DFT results

MACE-MPA-0 (machine-learned potential) run on Hf2ZrNb3N6 (P3m1), +2% biaxial strain in the (0001) plane finished: E_strained − E_unstrained = 8.397 meV atom⁻¹, mean biaxial stress (tension positive) = 5.894 GPa
GFN1-xTB (tight binding) run on zinc blende aluminum phosphide, biaxial ε_∥ = +1.6%, (001) plane finished: E_strained − E_unstrained = 3.240 meV atom⁻¹, mean biaxial stress (tension positive) = 1.471 GPa
PET-OMat-S (machine-learned potential) run on Al3Zr3C5 (P6_3/mmc, #194), ε_[1-100] = -1%, uniaxial finished: E_strained − E_unstrained = 1.330 meV atom⁻¹, tension-positive uniaxial stress = -3.488 GPa
GGA-PBE run on ordered Si0.5Sn0.5 (C2/c, #15), +1% biaxial strain parallel to (001), zero out-of-plane strain finished: E_strained − E_unstrained = 2.189 meV atom⁻¹, mean biaxial stress (tension positive) = 1.258 GPa
GGA-PBE run on VInC2 (P3m1, #156), +2% axial strain along [0001] at fixed cross-section finished: E_strained − E_unstrained = 3.211 meV atom⁻¹, tension-positive uniaxial stress = 3.580 GPa
PET-OMat-S (machine-learned potential) run on Ni2H (R-3m, #166), ε_[0001] = +0.5%, uniaxial finished: E_strained − E_unstrained = 0.121 meV atom⁻¹, tension-positive uniaxial stress = 1.040 GPa
r²SCAN run on MoS2, sheet, +1.6% biaxial strain in its plane finished: E_strained − E_unstrained = 7.476 meV atom⁻¹, average in-plane stress σ_2D (+ tensile, − compressive) = 2.661 N/m
PET-OMat-S (machine-learned potential) run on ordered Hf0.5Zr0.5O2 (I4_1/a, #88), biaxial ε_∥ = +1%, (001) plane finished: E_strained − E_unstrained = 3.865 meV atom⁻¹, mean biaxial stress (tension positive) = 5.348 GPa
PBE+D4 run on epsilon-indium monoselenide, biaxial ε_∥ = +1.5%, (0001) plane finished: E_strained − E_unstrained = 2.946 meV atom⁻¹, mean biaxial stress (tension positive) = 1.001 GPa
GGA-PBEsol run on FeMnPtNi (Pmmm), +3% biaxial strain in the (001) plane, other dimensions held (remark: doubtful) finished: E_strained − E_unstrained = 26.64 meV atom⁻¹
PBE+D3(BJ) run on LiInO2 (R-3m), +1.5% uniaxial strain along [0001], other dimensions held finished: E_strained − E_unstrained = 1.083 meV atom⁻¹, tension-positive uniaxial stress = 2.069 GPa
GFN1-xTB (tight binding) run on Ni3CoSi8 (C2/m, #12), biaxial ε_∥ = +0.75%, (010) plane finished: E_strained − E_unstrained = 0.671 meV atom⁻¹, mean biaxial stress (tension positive) = 0.886 GPa
PET-MAD-S 1.6+D3(BJ) (machine-learned potential) run on ordered Al0.5Ga1.5O3 (Cm, #8), +1.5% biaxial strain parallel to (001), zero out-of-plane strain finished: E_strained − E_unstrained = 6.171 meV atom⁻¹, mean biaxial stress (tension positive) = 6.301 GPa
LDA run on Ga3AsSb2 (I-4m2, #119), biaxial ε_∥ = -1.5%, (001) plane (remark: doubtful) finished: E_strained − E_unstrained = 3.789 meV atom⁻¹
LDA run on ordered In0.125Ga0.875Te0.375Se0.625 (P3m1, #156), +1.12% [11-20]/[0001] shear strain finished: E_strained − E_unstrained = 0.078 meV atom⁻¹, shear stress σ_s = 0.088 GPa
LDA run on ScGaAlN3 (Imm2), +2% biaxial strain in the (001) plane finished: E_strained − E_unstrained = 12.17 meV atom⁻¹, mean biaxial stress (tension positive) = 10.54 GPa